With r²SCAN+rVV10, we obtain for KIn2I3 (I4/mmm, No. 139) a mean Bader charge (K) of 0.82 e, a mean Bader charge (In) of 0.63 e and a mean Bader charge (I) of -0.69 e. Calculations on KLaZrO4 (P-421m, No. 113) with r2SCAN yield a mean Bader charge (K) of 0.84 e, a mean Bader charge (La) of 2.12 e, a mean Bader charge (Zr) of 2.57 e and a mean Bader charge (O) of -1.38 e. Calculations on PdPt4Ag (P4/mmm) with r2SCAN yield a mean Bader charge (Pd) of 0.14 e, a mean Bader charge (Pt) of -0.10 e and a mean Bader charge (Ag) of 0.24 e. Calculations on Ca3FeN3 (P63/m, No. 176) with r2SCAN yield a mean Bader charge (Ca) of 1.42 e, a mean Bader charge (Fe) of 0.79 e and a mean Bader charge (N) of -1.69 e. With r2SCAN, we obtain for Bi3AuO6 (Cmc21, No. 36) a mean Bader charge (Bi) of 1.93 e, a mean Bader charge (Au) of 1.04 e and a mean Bader charge (O) of -1.14 e. With r2SCAN, we obtain for CrRh3 (Pm-3m, No. 221) a mean Bader charge (Cr) of 1.03 e and a mean Bader charge (Rh) of -0.34 e. With r²SCAN+rVV10, we obtain for Cs2Na12Te7 (P-6) a mean Bader charge (Cs) of 0.73 e, a mean Bader charge (Na) of 0.82 e and a mean Bader charge (Te) of -1.62 e. With r2SCAN, we obtain for CdThTeO6 (P-31c, No. 163) a mean Bader charge (Cd) of 1.35 e, a mean Bader charge (Th) of 2.89 e, a mean Bader charge (Te) of 3.45 e and a mean Bader charge (O) of -1.28 e. Calculations on RuAgP (P4/nmm, No. 129) with r2SCAN yield a mean Bader charge (Ru) of -0.01 e, a mean Bader charge (Ag) of 0.25 e and a mean Bader charge (P) of -0.24 e. Calculations on GeH3Cl (Cmc21) with r²SCAN+rVV10 yield a mean Bader charge (Ge) of 1.47 e, a mean Bader charge (H) of -0.29 e and a mean Bader charge (Cl) of -0.61 e. Calculations on Na3GaBr4 (Cmmm, No. 65) with r²SCAN+rVV10 yield a mean Bader charge (Na) of 0.88 e, a mean Bader charge (Ga) of 0.65 e and a mean Bader charge (Br) of -0.82 e. With r2SCAN, we obtain for BiReO4 (Cmcm, No. 63) a mean Bader charge (Bi) of 1.98 e, a mean Bader charge (Re) of 2.60 e and a mean Bader charge (O) of -1.14 e. With r2SCAN, we obtain for Ca2Al3 (Fdd2, No. 43) a mean Bader charge (Ca) of 1.31 e and a mean Bader charge (Al) of -0.87 e. Calculations on Ba2PdPtBi4 (Amm2, No. 38) with r²SCAN+rVV10 yield a mean Bader charge (Ba) of 1.29 e, a mean Bader charge (Pd) of -0.67 e, a mean Bader charge (Pt) of -1.01 e and a mean Bader charge (Bi) of -0.23 e. With r²SCAN+U+rVV10, we obtain for KTl2CrBr6 (R-3, No. 148) a mean Bader charge (K) of 0.84 e, a mean Bader charge (Tl) of 0.71 e, a mean Bader charge (Cr) of 1.51 e and a mean Bader charge (Br) of -0.63 e. With r2SCAN, we obtain for Ba2Ir2ZnSn3 (Cm) a mean Bader charge (Ba) of 1.25 e, a mean Bader charge (Ir) of -1.42 e, a mean Bader charge (Zn) of 0.15 e and a mean Bader charge (Sn) of 0.07 e. With r²SCAN+rVV10, we obtain for CsRbMoSeS2 (C2/m, No. 12) a mean Bader charge (Cs) of 0.81 e, a mean Bader charge (Rb) of 0.82 e, a mean Bader charge (Mo) of 1.28 e, a mean Bader charge (Se) of -0.95 e and a mean Bader charge (S) of -0.98 e. With r2SCAN, we obtain for SrIrGa2 (Cmcm, No. 63) a mean Bader charge (Sr) of 1.37 e, a mean Bader charge (Ir) of -1.58 e and a mean Bader charge (Ga) of 0.10 e. With r²SCAN+rVV10, we obtain for Rb2Pb2PaS6 (C2/m, No. 12) a mean Bader charge (Rb) of 0.83 e, a mean Bader charge (Pb) of 1.11 e, a mean Bader charge (Pa) of 2.34 e and a mean Bader charge (S) of -1.04 e. With r2SCAN, we obtain for ZrMn3 (P1, No. 1) a mean Bader charge (Zr) of 1.24 e and a mean Bader charge (Mn) of -0.41 e. With r2SCAN, we obtain for Ca2Pt4CuP3 (P-4m2, No. 115) a mean Bader charge (Ca) of 1.45 e, a mean Bader charge (Pt) of -0.67 e, a mean Bader charge (Cu) of 0.19 e and a mean Bader charge (P) of -0.14 e. Calculations on TlPu2Cl6 (C2/m, No. 12) with r²SCAN+U yield a mean Bader charge (Tl) of 0.80 e, a mean Bader charge (Pu) of 1.84 e and a mean Bader charge (Cl) of -0.75 e. Calculations on Zr5IrZn4 (P4/mmm, No. 123) with r2SCAN yield a mean Bader charge (Zr) of 1.25 e, a mean Bader charge (Ir) of -1.95 e and a mean Bader charge (Zn) of -1.07 e. With r2SCAN, we obtain for Ba5InSi2 (I4/mcm, No. 140) a mean Bader charge (Ba) of 1.05 e, a mean Bader charge (In) of -2.01 e and a mean Bader charge (Si) of -1.62 e. Calculations on C16H12O9 (P-1, No. 2) with r²SCAN+rVV10 yield a mean Bader charge (C) of 0.42 e, a mean Bader charge (H) of 0.37 e and a mean Bader charge (O) of -1.24 e. With r2SCAN, we obtain for MgPd2Si2 (Fmmm, No. 69) a mean Bader charge (Mg) of 1.65 e, a mean Bader charge (Pd) of -0.93 e and a mean Bader charge (Si) of 0.11 e. With r²SCAN+rVV10, we obtain for TlSr2ScBr8 (P2/m, No. 10) a mean Bader charge (Tl) of 0.70 e, a mean Bader charge (Sr) of 1.60 e, a mean Bader charge (Sc) of 1.94 e and a mean Bader charge (Br) of -0.73 e. Calculations on olivine-type LiScGeO4 with r2SCAN yield a mean Bader charge (Li) of 0.91 e, a mean Bader charge (Sc) of 2.16 e, a mean Bader charge (Ge) of 2.41 e and a mean Bader charge (O) of -1.37 e. Calculations on Y2NbMnSi2 (P-4m2) with r2SCAN yield a mean Bader charge (Y) of 1.51 e, a mean Bader charge (Nb) of 0.61 e, a mean Bader charge (Mn) of 0.09 e and a mean Bader charge (Si) of -1.86 e. With r2SCAN, we obtain for Y5In2Ga (Pbam, No. 55) a mean Bader charge (Y) of 1.35 e, a mean Bader charge (In) of -2.17 e and a mean Bader charge (Ga) of -2.40 e. With r2SCAN, we obtain for BaCo2P2 (P3221, No. 154) a mean Bader charge (Ba) of 1.24 e, a mean Bader charge (Co) of 0.10 e and a mean Bader charge (P) of -0.73 e. Calculations on CsLaHgCl6 (P-31c, No. 163) with r²SCAN+rVV10 yield a mean Bader charge (Cs) of 0.90 e, a mean Bader charge (La) of 2.13 e, a mean Bader charge (Hg) of 0.97 e and a mean Bader charge (Cl) of -0.67 e.